Simulation summary

Sn2K2Si2O7 (space group P-3m1)
functional: r²SCAN
hole effective mass in the ab plane: 2.1 m_e
hole effective mass along c: 1.6 m_e

AgPdC2O6 (space group P-1)
functional: r²SCAN
mh* (23° from a*): 1.9 m_e
hole mass 22° off [01−1]: 6.3 m_e
hole mass 2° off [1−1−1]: 30 m_e

CuSmSrTe3 (space group Cmcm)
functional: r2SCAN+rVV10
hole effective mass along c: 0.36 m_e
hole effective mass along the a axis: 0.59 m_e
b-axis hole mass mh,b: 1.2 m_e

Na2CaMgP2O8 (space group P2_1/c)
functional: r²SCAN
hole effective mass perpendicular to the bc plane: 9.4 m_e
b-axis hole mass mh,b: 19 m_e
hole effective mass along c: 49 m_e

Cs2HgSe2 (space group Pbam)
functional: r2SCAN+rVV10
hole effective mass along c: 1.7 m_e
hole effective mass along the a axis: 6.6 m_e
b-axis hole mass mh,b: 20 m_e

Tl2RbCsF4 (space group P2/m)
functional: r²SCAN
b-axis hole mass mh,b: 2.1 m_e
hole mass 2° off [10−1]: 3.2 m_e
hole mass 2° off [101]: 9.0 m_e

WCrTlO6 (space group P312)
functional: r2SCAN+U
hole effective mass in the ab plane: 4.3 m_e
hole effective mass along c: 10 m_e

NbGaF6 (space group R-3)
functional: r²SCAN
hole effective mass in the ab plane: 2.2 m_e
hole effective mass along c: 1.2 m_e

RhBiLa2O6 (space group P2_1/c)
functional: r²SCAN
b-axis hole mass mh,b: 2.5 m_e
mh at 3° to the (001) plane normal: 3.0 m_e
hole eff. mass (3° from a): 4.0 m_e

AgPdInO4 (space group Imma)
functional: r²SCAN
hole effective mass along the a axis: 0.87 m_e
hole effective mass along c: 2.1 m_e
b-axis hole mass mh,b: 17 m_e

MnCeCl6 (space group C2/m)
functional: r2SCAN+U+rVV10
hole mass 7° off [101]: 1.0 m_e
b-axis hole mass mh,b: 2.4 m_e
hole mass 7° off [10−1]: 38 m_e

Sn2USrS6 (space group R3)
functional: r2SCAN+rVV10
hole effective mass in the ab plane: 3.1 m_e
hole effective mass along c: 7.7 m_e

La2Mn3Sb3O14 (space group C2/m)
functional: r2SCAN+U
mh* (14° from a*): 1.4 m_e
b-axis hole mass mh,b: 3.4 m_e
hole effective mass at 14° from the c axis: 8.2 m_e

Rb3TlBe2F8 (space group P-3m1)
functional: r²SCAN
hole effective mass in the ab plane: 12 m_e

CsYSeS (space group P63mc)
functional: r2SCAN+rVV10
hole effective mass in the ab plane: 0.72 m_e
hole effective mass along c: 49 m_e

Pd3Rb6Br4Cl8 (space group Amm2)
functional: r2SCAN+rVV10
hole effective mass along the a axis: 2.0 m_e

iseite (Mo3Mn2O8)
functional: r2SCAN+U
hole effective mass in the ab plane: 14 m_e

SnCdNa2O4 (space group P2/m)
functional: r²SCAN
b-axis hole mass mh,b: 1.0 m_e
mh* (6° from a*): 18 m_e

C12H20O4 (space group P21)
functional: r2SCAN+rVV10
b-axis hole mass mh,b: 1.4 m_e
hole effective mass along the a axis: 1.8 m_e
out-of-plane hole effective mass (⊥ ab): 40 m_e

MnCaTeO6 (space group P-31c)
functional: r2SCAN+U
hole effective mass in the ab plane: 11 m_e
hole effective mass along c: 4.9 m_e

Sn2PdFeNb2 (space group I-42d)
functional: r²SCAN
hole effective mass in the ab plane: 1.1 m_e
hole effective mass along c: 16 m_e

C12H30I4N2 (space group C2/m)
functional: r2SCAN+rVV10
hole mass 32° off [10−1]: 7.1 m_e
hole mass 33° off [101]: 10 m_e
b-axis hole mass mh,b: 21 m_e

PaPb2Na3Te6 (space group C2/m)
functional: r2SCAN+rVV10
hole effective mass along the a axis: 0.36 m_e
b-axis hole mass mh,b: 0.61 m_e
out-of-plane hole effective mass (⊥ ab): 1.8 m_e

SrSI (space group C2/m)
functional: r2SCAN+rVV10
mh at 11° to the (001) plane normal: 1.4 m_e
hole eff. mass (11° from a): 2.0 m_e
b-axis hole mass mh,b: 2.2 m_e

TiFeF6 (space group Immm)
functional: r2SCAN+U
hole effective mass along c: 9.1 m_e
hole effective mass along the a axis: 19 m_e
b-axis hole mass mh,b: 21 m_e

NbF5 (space group Pmc21)
functional: r2SCAN+rVV10
hole effective mass along c: 19 m_e
hole effective mass along the a axis: 20 m_e

ScAgKBr6 (space group C2)
functional: r2SCAN+rVV10
b-axis hole mass mh,b: 3.3 m_e
mh at 12° to the (001) plane normal: 12 m_e
hole eff. mass (12° from a): 34 m_e

K3Yb(BO3)2 (space group Pnnm)
functional: r²SCAN
b-axis hole mass mh,b: 3.1 m_e
hole effective mass along c: 4.4 m_e
hole effective mass along the a axis: 19 m_e

C28H30O2S2 (space group P-1)
functional: r2SCAN+rVV10
mh* (23° from a*): 1.1 m_e
hole mass 6° off [110]: 2.8 m_e

C22H13F (space group P2_1)
functional: r2SCAN+rVV10
b-axis hole mass mh,b: 3.0 m_e
hole eff. mass (4° from a): 22 m_e

Zn2PrPN4 (space group I-42m)
functional: r²SCAN
hole effective mass in the ab plane: 0.90 m_e
hole effective mass along c: 0.83 m_e

NaFe2Mo2O8(OH)·H2O (space group Cm)
functional: r2SCAN+U
hole effective mass along the a axis: 9.9 m_e
b-axis hole mass mh,b: 20 m_e